Computed values

formula, symmetry, system, method, result
tetragonal Ir3PtAl4(110) slab, "P4/mmm, no. 123", film 4.1 angstroms in thickness, HISS, electronic DOS in a window of about ±0.2 eV centered on the Fermi energy 0.425 states/eV per atom
trigonal PdAuNiSn2, "P3m1, no. 156", -, DFT (r2SCAN), electronic DOS in a window of about ±0.2 eV centered on the Fermi energy 0.376 states/eV per atom
cubic Au2Al, "Fm-3m, no. 225", -, hybrid DFT (HSE06), electronic DOS in a window of about ±0.2 eV centered on the Fermi energy 0.292 states/eV per atom; avg. Fermi velocity v_F 15.06 10⁵ m/s
orthorhombic Ru2PtCuAl2(010) slab, "Cmmm, no. 65", film 12.6 angstroms in thickness, r2SCAN+D3(BJ)-ATM+SOC, electronic DOS in a window of about ±0.2 eV centered on the Fermi energy 0.843 states/eV per atom